{"compound": "(CH3)2NNH2 adsorbed on Ru(0001) precovered with 11.8 F per nm²", "system": "1.02 nm² cell", "method": "rev-vdW-DF2", "nearest surface Ru distance from adsorbate N [Å]": 2.40, "maximum C–N bond distance in the adsorbate [Å]": 1.45, "N–N bond length in the adsorbate [Å]": 1.36}